First-principles data

Q: What does r2SCAN give for chromium niobium oxide (CrNbO$_{4}$) (space group P$\bar{4}$2$_{1}$m, No. 113)?
A: The enthalpy of formation is -2.71 eV atom⁻¹.

Q: What does r2SCAN+rVV10 give for erbium platinum iodide (Er$_{6}$PtI$_{10}$) (space group P$\bar{1}$, No. 2)?
A: The enthalpy of formation is -1.48 eV atom⁻¹.

Q: What does r2SCAN give for intermetallic Mo$_{2}$Pd (space group P$\bar{1}$, No. 2) (spin-paired calculation)?
A: The enthalpy of formation is 0.01 eV atom⁻¹.

Task: estimate the r2SCAN+rVV10 result for KBa6SrBi3Te3 (space group R3).
Answer: enthalpy of formation -1.51 eV atom⁻¹

Task: estimate the r2SCAN result for GaTaTe2 (space group P-6m2).
Answer: enthalpy of formation -0.14 eV atom⁻¹

Q: What does B3LYP give for BiCu$_{16}$Zn$_{7}$AlGe$_{7}$S$_{32}$ (space group P$\bar{4}$2m, No. 111)?
A: The enthalpy of formation is -0.59 eV atom⁻¹.

Task: estimate the r2SCAN+rVV10 result for NbSe2Br2 (space group P-1).
Answer: enthalpy of formation -0.90 eV atom⁻¹

Q: What does HSE06 give for LiBaSr$_{2}$Mg$_{2}$CuP$_{4}$ (space group P3, No. 143)?
A: The enthalpy of formation is -1.02 eV atom⁻¹.

Task: estimate the r2SCAN+U result for Ba$_{6}$Mg$_{2}$MnHfMo$_{2}$O$_{18}$ (space group Immm, No. 71).
Answer: enthalpy of formation -2.93 eV atom⁻¹

Q: What does PBEsol give for uranium nickel antimonide (U$_{3}$Ni$_{3}$Sb$_{4}$) (space group I$\bar{4}$3d, No. 220)?
A: The enthalpy of formation is -0.39 eV atom⁻¹.

Q: What does r2SCANh give for LiZnAsS$_{4}$ (space group I$\bar{4}$, No. 82)?
A: The enthalpy of formation is -0.67 eV atom⁻¹.

Q: What does r2SCAN give for titanium mercury oxide (Ti$_{2}$Hg$_{2}$O) (space group P$\bar{3}$m1, No. 164)?
A: The enthalpy of formation is -1.09 eV atom⁻¹.

Task: estimate the HSE06 result for LaSiBO$_{5}$ (space group P2$_{1}$/c, No. 14).
Answer: enthalpy of formation -3.11 eV atom⁻¹

Q: What does r2SCAN+rVV10 give for VSbO$_{5}$ (space group P2/c, No. 13)?
A: The enthalpy of formation is -1.99 eV atom⁻¹.

In the lab, Mg2TiO4 (Fd-3m) shows a formation enthalpy of -2164 kJ/mol (298 K).
Q: What does r2SCAN give for magnesium titanium oxide (Mg$_{2}$TiO$_{4}$) (space group Pnma, No. 62)?
A: The enthalpy of formation is -3.10 eV atom⁻¹.

Task: estimate the r2SCAN result for hafnium tantalum carbide (HfTa$_{2}$C$_{2}$) (space group P6$_{3}$mc, No. 186).
Answer: enthalpy of formation -0.79 eV atom⁻¹

Q: What does r2SCAN give for strontium silver selenide (Sr$_{2}$Ag$_{7}$Se$_{6}$) (space group P$\bar{3}$1m, No. 162)?
A: The enthalpy of formation is -0.68 eV atom⁻¹.

Task: estimate the r2SCAN result for CaTa2N2 (space group R-3m).
Answer: enthalpy of formation -1.23 eV atom⁻¹

Q: What does r2SCAN give for CaSm4CdNi2O12 (space group P-1)?
A: The enthalpy of formation is -2.61 eV atom⁻¹.

Task: estimate the r2SCAN result for rubidium gold oxide (RbAuO) (space group I4/mmm, No. 139).
Answer: enthalpy of formation -0.94 eV atom⁻¹

Task: estimate the r2SCAN result for La2Ti3O9 (space group P-3c1).
Answer: enthalpy of formation -3.53 eV atom⁻¹

Task: estimate the r2SCAN result for lanthanum ruthenium aluminum silicide (LaRuAl$_{4}$Si$_{2}$) (space group P4/mmm, No. 123).
Answer: enthalpy of formation -0.58 eV atom⁻¹

Task: estimate the r2SCAN result for strontium thorium zirconium nitride (SrTh$_{2}$Zr$_{6}$N$_{9}$) (space group C2/m, No. 12).
Answer: enthalpy of formation -1.78 eV atom⁻¹

Q: What does r2SCAN give for copper tungsten oxide (Cu$_{2}$WO$_{4}$) (space group C2, No. 5)?
A: The enthalpy of formation is -1.51 eV atom⁻¹.

Q: What does r2SCAN give for intermetallic TaRh (space group P4/mmm, No. 123)?
A: The enthalpy of formation is -0.50 eV atom⁻¹.

Task: estimate the r2SCAN result for Mn2Co3As (space group P63/mmc).
Answer: enthalpy of formation -0.17 eV atom⁻¹

Q: What does r2SCAN give for lanthanum platinum nitride (LaPtN) (space group P4$_{2}$/mmc, No. 131)?
A: The enthalpy of formation is -1.04 eV atom⁻¹.

Task: estimate the r2SCAN result for apatite-type Sr$_{5}$(PO$_{4}$)$_{3}$Cl.
Answer: enthalpy of formation -3.17 eV atom⁻¹

Task: estimate the r2SCAN+U+rVV10 result for Ni(NO$_{3}$)$_{2}$·2H$_{2}$O (space group P2$_{1}$/c, No. 14).
Answer: enthalpy of formation -0.81 eV atom⁻¹

Task: estimate the r2SCAN result for TiMo3Co3NiSi4 (space group Pm).
Answer: enthalpy of formation -0.52 eV atom⁻¹

Q: What does r2SCAN+rVV10 give for strontium aluminum selenide (Sr$_{7}$Al$_{2}$Se$_{9}$) (space group P312, No. 149)?
A: The enthalpy of formation is -1.97 eV atom⁻¹.

Q: What does r2SCAN give for AgGaSi$_{3}$H$_{2}$Br$_{2}$Cl (space group P$\bar{1}$, No. 2)?
A: The enthalpy of formation is -0.39 eV atom⁻¹.